Within r2SCAN+rVV10, wurtzite-type AlN with lutetium substituted on 33.3% of the cation sites ((0001) film under +3% biaxial strain, one quasirandom Al32Lu16N48 supercell, lowest of the unconstrained polarization-reversal paths found, 48 f.u. reversed) is found to have a volume per cation site (at the transition state) of 25.02 Å³, a c/a ratio (at the transition state) of 1.456 and a computed band gap (at the transition state) of 2.89 eV.
The reaction O-H* + HfCp2Me2 → O-Hf(C5H5)2Me* + CH4 (HfCp2Me2 = bis(cyclopentadienyl)dimethylhafnium) at a full inhibitor layer of butylphosphonic acid (bound by BuPO3H2 + OH* → PC4H10O3* + H2O; 3.4 per nm²), less one molecule per cell, on amorphous SiO2 with 4.1 OH per nm² (1.45 nm² cell, gas at 10 Pa) was studied in transition-state theory on HSE06-D3(BJ)//r2SCAN+rVV10 (remark: not checked against measurements; a higher saddle may lie on the way; a spectator ligand has slipped on or left its metal; one patch of a glass that a learned potential made; the slab has a lower form; with estimated vibrations), where its log10 of the net rate per site in s⁻¹, ignoring competing reactions (150 °C) equals -4.7, its log10 of the net rate per site in s⁻¹, ignoring competing reactions (250 °C) equals -4.4 and its log10 of the net rate per site in s⁻¹, ignoring competing reactions (350 °C) equals -4.3.
Within B2GP-PLYP-D3(BJ)//ωB97X-D3(BJ), gaseous AlH2(iBu) (name: dihydrido(isobutyl)aluminium) is found to have a vertical ionization energy of 9.65 eV and an adiabatic ionization energy of 8.61 eV.
interstitially incorporated Cu in amorphous GeS2 (charge q = +1, EF − E_VBM = Eg/2, mean of the per-cell minimum-energy sites) was studied in DD-PBE0 on r2SCAN geometries (remark: not checked against measurements; a learned potential made the glass; the guest binds to a flaw of the glass in some cells), where its solution energy (against a free Cu atom) equals -3.12 eV.